Relaxed structures from a DFT study of these cases:
- an inhibitor layer of benzaldehyde (bound by benzaldehyde → benzaldehyde*) on bare TiN(100)
- a full inhibitor layer of benzaldehyde (bound by benzaldehyde → benzaldehyde*) on bare TiN(100)

They can include metastable forms and reference structures, such as a clean host or a free molecule. Learned potentials proposed many of the starting structures, and made any amorphous part.

A slab (C21H18N80O3Ti80), relaxed in r2SCAN+rVV10 with the first 80 atoms held:
202
Lattice="13.3585 0 0 0 13.3585 0 0 0 27.5" pbc="T T F"
N 0 0 6
N 6.679 0 6
Ti 4.676 0.668 6
Ti 11.355 0.668 6
N 2.672 1.336 6
N 9.351 1.336 6
Ti 0.668 2.004 6
Ti 7.347 2.004 6
N 5.343 2.672 6
N 12.023 2.672 6
Ti 3.34 3.34 6
Ti 10.019 3.34 6
N 1.336 4.008 6
N 8.015 4.008 6
Ti 6.011 4.676 6
Ti 12.691 4.676 6
N 4.008 5.343 6
N 10.687 5.343 6
Ti 2.004 6.011 6
Ti 8.683 6.011 6
N 0 6.679 6
N 6.679 6.679 6
Ti 4.676 7.347 6
Ti 11.355 7.347 6
N 2.672 8.015 6
N 9.351 8.015 6
Ti 0.668 8.683 6
Ti 7.347 8.683 6
N 5.343 9.351 6
N 12.023 9.351 6
Ti 3.34 10.019 6
Ti 10.019 10.019 6
N 1.336 10.687 6
N 8.015 10.687 6
Ti 6.011 11.355 6
Ti 12.691 11.355 6
N 4.008 12.023 6
N 10.687 12.023 6
Ti 2.004 12.691 6
Ti 8.683 12.691 6
Ti 0 0 8.112
Ti 6.679 0 8.112
N 4.676 0.668 8.112
N 11.355 0.668 8.112
Ti 2.672 1.336 8.112
Ti 9.351 1.336 8.112
N 0.668 2.004 8.112
N 7.347 2.004 8.112
Ti 5.343 2.672 8.112
Ti 12.023 2.672 8.112
N 3.34 3.34 8.112
N 10.019 3.34 8.112
Ti 1.336 4.008 8.112
Ti 8.015 4.008 8.112
N 6.011 4.676 8.112
N 12.691 4.676 8.112
Ti 4.008 5.343 8.112
Ti 10.687 5.343 8.112
N 2.004 6.011 8.112
N 8.683 6.011 8.112
Ti 0 6.679 8.112
Ti 6.679 6.679 8.112
N 4.676 7.347 8.112
N 11.355 7.347 8.112
Ti 2.672 8.015 8.112
Ti 9.351 8.015 8.112
N 0.668 8.683 8.112
N 7.347 8.683 8.112
Ti 5.343 9.351 8.112
Ti 12.023 9.351 8.112
N 3.34 10.019 8.112
N 10.019 10.019 8.112
Ti 1.336 10.687 8.112
Ti 8.015 10.687 8.112
N 6.011 11.355 8.112
N 12.691 11.355 8.112
Ti 4.008 12.023 8.112
Ti 10.687 12.023 8.112
N 2.004 12.691 8.112
N 8.683 12.691 8.112
Ti 11.335 0.646 10.226
Ti 4.681 0.652 10.237
N 2.676 1.336 10.24
N 9.351 1.337 10.238
Ti 0.672 2.007 10.219
Ti 7.352 2.003 10.202
N 5.342 2.669 10.246
N 12.018 2.665 10.236
Ti 3.345 3.339 10.232
Ti 10.011 3.351 10.21
N 1.328 4.01 10.243
N 8.013 4.009 10.24
Ti 6.018 4.674 10.229
Ti 12.662 4.688 10.231
N 4.007 5.346 10.241
Ti 1.995 6.009 10.234
Ti 8.705 5.994 10.212
N 6.681 6.681 10.242
Ti 11.35 7.331 10.234
Ti 4.662 7.361 10.216
N 9.351 8.018 10.249
Ti 0.667 8.684 10.246
Ti 7.342 8.691 10.23
N 5.346 9.357 10.246
Ti 3.36 10.034 10.227
Ti 10.046 10.041 10.225
Ti 5.991 11.367 10.235
Ti 12.678 11.351 10.226
Ti 2.031 12.679 10.22
Ti 8.69 12.686 10.231
N 0.005 13.355 10.244
N 6.685 -0.001 10.258
N 10.684 5.34 10.278
N 13.354 6.68 10.254
N 2.666 8.018 10.255
N 12.025 9.344 10.258
N 1.34 10.684 10.255
N 8.016 10.688 10.253
N 4.013 12.027 10.273
N 10.688 12.022 10.267
Ti 0.001 0.002 12.228
Ti 2.668 1.34 12.234
N 7.344 2.007 12.241
Ti 12.03 2.664 12.219
N 10.027 3.308 12.237
Ti 1.342 4.007 12.236
Ti 4.013 5.347 12.241
Ti 6.665 6.69 12.231
Ti 9.355 8.006 12.244
Ti 6.69 0.03 12.327
Ti 9.341 1.339 12.292
Ti 5.352 2.686 12.268
Ti 7.983 3.993 12.322
N 8.667 6.042 12.282
Ti 13.336 6.676 12.26
N 4.668 7.345 12.307
Ti 2.666 7.987 12.29
Ti 5.344 9.333 12.304
Ti 12.033 9.346 12.315
N 3.352 10.012 12.259
N 10.019 10.002 12.28
Ti 1.367 10.681 12.264
Ti 8.029 10.68 12.256
N 12.716 11.36 12.35
N 1.993 12.705 12.334
N 8.682 12.685 12.309
N 4.672 0.677 12.376
N 11.362 0.679 12.382
N 0.671 2.004 12.386
N 3.337 3.344 12.397
N 6.007 4.693 12.373
N 12.677 4.663 12.398
N 1.997 6.003 12.387
N 11.335 7.321 12.352
N 0.673 8.682 12.394
N 7.357 8.685 12.38
N 6.034 11.366 12.363
Ti 10.656 5.298 12.541
Ti 4.034 12.059 12.517
Ti 10.711 12.051 12.46
O 10.122 4.886 14.368
O 3.797 11.845 14.396
O 10.489 11.833 14.363
C 8.837 4.562 14.583
H 12.353 10.24 14.669
C 9.063 2.05 14.784
C 8.303 3.286 14.788
H 8.17 5.405 14.796
C 5.003 9.358 14.834
H 5.652 10.229 14.806
C 7.012 0.703 14.858
C 8.422 0.825 14.863
H 10.14 2.104 14.906
C 11.714 9.385 14.877
C 3.041 10.85 14.863
C 9.777 10.894 14.949
H 9.042 13.3 14.94
C 6.27 1.905 15.048
C 6.877 3.136 15.021
H 13.336 7.983 15.027
C 3.59 9.585 15.027
H 6.632 7.983 15.08
C 5.55 8.093 15.096
H 6.547 13.107 15.09
H 6.294 4.033 15.201
C 12.28 8.145 15.212
C 2.788 8.424 15.246
C 10.34 9.641 15.201
H 2.011 11.078 15.155
H 5.207 1.838 15.265
H 8.779 11.15 15.323
C 4.75 6.992 15.363
C 3.351 7.174 15.404
H 1.722 8.561 15.379
H 5.186 6.022 15.567
H 2.703 6.326 15.599
C 11.524 7.129 15.761
C 9.58 8.574 15.754
H 11.963 6.167 15.986
C 10.158 7.357 16.024
H 8.54 8.756 16.008
H 9.565 6.564 16.461

A slab (C21H18N80O3Ti80, net moment 0.9 μB), relaxed in r2SCAN+rVV10 with the first 80 atoms held:
202
Lattice="13.3585 0 0 0 13.3585 0 0 0 27.5" pbc="T T F"
N 0 0 6
N 6.679 0 6
Ti 4.676 0.668 6
Ti 11.355 0.668 6
N 2.672 1.336 6
N 9.351 1.336 6
Ti 0.668 2.004 6
Ti 7.347 2.004 6
N 5.343 2.672 6
N 12.023 2.672 6
Ti 3.34 3.34 6
Ti 10.019 3.34 6
N 1.336 4.008 6
N 8.015 4.008 6
Ti 6.011 4.676 6
Ti 12.691 4.676 6
N 4.008 5.343 6
N 10.687 5.343 6
Ti 2.004 6.011 6
Ti 8.683 6.011 6
N 0 6.679 6
N 6.679 6.679 6
Ti 4.676 7.347 6
Ti 11.355 7.347 6
N 2.672 8.015 6
N 9.351 8.015 6
Ti 0.668 8.683 6
Ti 7.347 8.683 6
N 5.343 9.351 6
N 12.023 9.351 6
Ti 3.34 10.019 6
Ti 10.019 10.019 6
N 1.336 10.687 6
N 8.015 10.687 6
Ti 6.011 11.355 6
Ti 12.691 11.355 6
N 4.008 12.023 6
N 10.687 12.023 6
Ti 2.004 12.691 6
Ti 8.683 12.691 6
Ti 0 0 8.112
Ti 6.679 0 8.112
N 4.676 0.668 8.112
N 11.355 0.668 8.112
Ti 2.672 1.336 8.112
Ti 9.351 1.336 8.112
N 0.668 2.004 8.112
N 7.347 2.004 8.112
Ti 5.343 2.672 8.112
Ti 12.023 2.672 8.112
N 3.34 3.34 8.112
N 10.019 3.34 8.112
Ti 1.336 4.008 8.112
Ti 8.015 4.008 8.112
N 6.011 4.676 8.112
N 12.691 4.676 8.112
Ti 4.008 5.343 8.112
Ti 10.687 5.343 8.112
N 2.004 6.011 8.112
N 8.683 6.011 8.112
Ti 0 6.679 8.112
Ti 6.679 6.679 8.112
N 4.676 7.347 8.112
N 11.355 7.347 8.112
Ti 2.672 8.015 8.112
Ti 9.351 8.015 8.112
N 0.668 8.683 8.112
N 7.347 8.683 8.112
Ti 5.343 9.351 8.112
Ti 12.023 9.351 8.112
N 3.34 10.019 8.112
N 10.019 10.019 8.112
Ti 1.336 10.687 8.112
Ti 8.015 10.687 8.112
N 6.011 11.355 8.112
N 12.691 11.355 8.112
Ti 4.008 12.023 8.112
Ti 10.687 12.023 8.112
N 2.004 12.691 8.112
N 8.683 12.691 8.112
Ti 11.334 0.645 10.228
Ti 4.682 0.653 10.237
N 2.676 1.335 10.24
N 9.352 1.338 10.239
Ti 0.671 2.006 10.22
Ti 7.353 2.003 10.202
N 5.343 2.669 10.247
N 12.018 2.664 10.236
Ti 3.345 3.338 10.231
Ti 10.01 3.35 10.211
N 1.328 4.009 10.242
N 8.012 4.009 10.242
Ti 6.018 4.674 10.229
Ti 12.662 4.687 10.231
N 4.006 5.346 10.242
Ti 1.995 6.009 10.232
Ti 8.704 5.994 10.212
N 6.681 6.68 10.242
Ti 11.349 7.329 10.234
Ti 4.662 7.361 10.215
N 9.351 8.019 10.245
Ti 0.666 8.685 10.248
Ti 7.342 8.688 10.227
N 5.346 9.357 10.245
Ti 3.36 10.034 10.225
Ti 10.046 10.04 10.226
N 8.014 10.689 10.246
Ti 5.989 11.368 10.233
Ti 12.678 11.352 10.228
Ti 2.031 12.678 10.22
Ti 8.69 12.69 10.232
N 0.005 13.355 10.244
N 6.685 -0.001 10.257
N 10.684 5.34 10.278
N 13.354 6.679 10.252
N 2.665 8.019 10.254
N 12.025 9.344 10.253
N 1.339 10.684 10.254
N 4.013 12.027 10.273
N 10.688 12.022 10.267
Ti 2.667 1.34 12.234
N 7.344 2.007 12.243
Ti 12.03 2.665 12.22
N 10.027 3.31 12.24
Ti 1.341 4.007 12.235
Ti 4.012 5.348 12.241
Ti 6.664 6.69 12.231
Ti 9.355 8.007 12.236
Ti 8.022 10.682 12.236
Ti 13.355 13.357 12.229
Ti 6.691 0.032 12.325
Ti 9.344 1.337 12.296
Ti 5.351 2.686 12.267
Ti 7.984 3.993 12.325
N 8.666 6.044 12.282
Ti 13.338 6.676 12.255
N 4.667 7.345 12.308
Ti 2.664 7.989 12.287
Ti 5.343 9.333 12.303
Ti 12.033 9.351 12.293
N 3.352 10.011 12.259
N 10.015 10.003 12.306
Ti 1.368 10.681 12.262
N 12.717 11.356 12.35
N 1.992 12.704 12.334
N 8.684 12.679 12.319
N 4.672 0.677 12.377
N 11.362 0.676 12.38
N 0.67 2.003 12.385
N 3.336 3.344 12.396
N 6.006 4.693 12.374
N 12.678 4.664 12.399
N 1.996 6.003 12.386
N 11.335 7.325 12.359
N 0.673 8.681 12.396
N 7.356 8.686 12.379
N 6.033 11.366 12.36
Ti 10.7 12.039 12.444
Ti 10.656 5.299 12.536
Ti 4.036 12.058 12.515
O 10.127 4.904 14.371
O 3.806 11.851 14.398
O 10.587 11.872 14.404
C 8.844 4.577 14.589
H 12.452 10.19 14.688
C 9.078 2.064 14.785
C 8.314 3.299 14.792
H 8.174 5.417 14.803
C 5.013 9.36 14.829
H 5.662 10.23 14.799
C 7.032 0.71 14.861
C 8.442 0.837 14.863
H 10.155 2.122 14.904
C 3.052 10.855 14.867
H 9.066 13.316 14.938
C 6.889 3.142 15.026
C 11.797 9.376 14.993
C 3.6 9.589 15.028
C 9.907 10.956 15.037
C 6.286 1.909 15.054
H 13.347 7.895 15.065
H 6.642 7.984 15.089
C 5.56 8.095 15.102
H 6.569 13.112 15.092
H 6.302 4.036 15.205
H 2.026 11.086 15.173
H 5.223 1.837 15.272
C 12.306 8.11 15.281
C 2.797 8.43 15.254
C 10.443 9.681 15.307
C 4.759 6.998 15.38
C 3.359 7.181 15.416
H 1.731 8.57 15.387
H 8.889 11.194 15.372
H 5.194 6.029 15.592
H 2.711 6.334 15.619
C 11.505 7.122 15.832
C 9.639 8.656 15.863
H 11.899 6.133 16.026
C 10.162 7.406 16.116
H 8.606 8.881 16.112
H 9.534 6.633 16.542
